Crystal & Symmetry & Functional & Remark & Result \\
\hline
Ca4SiAs & I4mm, #107 & r2SCAN+rVV10 & the magnetic order is undecided & net magnetization 0.17 μB per atom \\
Ca3Ag4 & R-3, #148 & r²SCAN & - & net magnetization 0.00 μB per atom \\
CaAu2O4 & I4_1/a, #88 & HSE06 & - & Nv*K* for holes (HSE06) 2.2; smallest eigenvalue of the HSE06 hole effective mass tensor 1.53 m_0; largest principal hole effective mass (HSE06) 3.61 m_0; minimum vertical separation between the two highest valence bands near the VBM (HSE06) 0.00 eV; assured hole complexity factor calculated with the HSE06 hybrid functional 2.2; assured hole DOS mass mdh calculated with the HSE06 hybrid functional 3.15 m_0 \\
ScCrMn & Amm2, #38 & r²SCAN & - & ρ 4.79 g/cm^3; E_hull (compound itself excluded from the hull) 44 meV/atom; atomisation energy per atom 3.61 eV per atom; total DOS at the Fermi energy 0.78 per eV per atom \\
LaScTeO6 & P-31c & r²SCAN & - & r2SCAN phonon thermal conductivity in the a direction at 300 K from Boltzmann transport theory 6.14 W/m-K; r2SCAN lattice thermal conductivity κL in the b direction at 300 K from the phonon Boltzmann equation 6.14 W/m-K; c-axis lattice thermal conductivity at 300 K from the Boltzmann transport equation with r2SCAN 5.14 W/m-K; phonon mean-free-path at a normalised accumulated thermal conductivity of 0.5 at 300 K (Peierls–Boltzmann equation, r²SCAN) 21.1 nm; r2SCAN-BTE orientationally averaged lattice thermal conductivity at 300 K in the isotopically pure limit 5.83 W/m-K; proportion of heat-carrying phonon scattering due to four-phonon interactions in an r2SCAN BTE calculation at 300 K 4.4 % \\
Cu2CdSnSeS3 & Cm, #8 & Boltzmann equation in r2SCAN+rVV10 & - & off-diagonal share of the lattice thermal conductivity at 300 K from r2SCAN Boltzmann transport 1.99 %; highest-to-lowest directional ratio of lattice thermal conductivity κl at 300 K obtained by solving the BTE with r2SCAN force constants 1.27; lattice contribution to the thermal conductivity along the least conducting axis at 300 K, calculated by solving the BTE with the r²SCAN functional 4.60 W/m-K; mean relative spectral width of the phonon modes at 300 K from Boltzmann transport theory at the r²SCAN level 2.93 %; r²SCAN+rVV10 κl,avg at T = 300 K 5.17 W/m-K \\
Hf3BeN & Cmcm, #63 & the bands' velocities (r2SCAN, with PBEsol's spin-orbit correction) & - & ħω_p (r²SCAN) 3.67 eV \\
calcium thiogallate(102) surface & P2_1/c, #14 & r²SCAN & perhaps lowered by a distortion & surface energy 0.59 J/m^2 \\
MgCdZn2S4 & I-4, #82 & HSE06 & - & calculated direct gap Eg^dir 3.23 eV; calculated band gap including spin-orbit coupling 3.20 eV \\
alpha-manganese orthogermanate & - & Boltzmann equation in r2SCAN+U & - & proportion of κ_lat due to intermode phonon tunnelling at 300 K (Boltzmann transport, r²SCAN+U) 12.64 %; average frequency-normalised phonon broadening at 300 K from r2SCAN+U Boltzmann transport calculations 3.35 % \\
Mg2Nb2O7 & C2/m & G0W0 with spin-orbit coupling & - & calculated band gap Eg 5.88 eV \\
V2GaC MAX phase & - & r2SCAN, from the optical spectrum & - & intraband plasma energy ħω_p 3.98 eV \\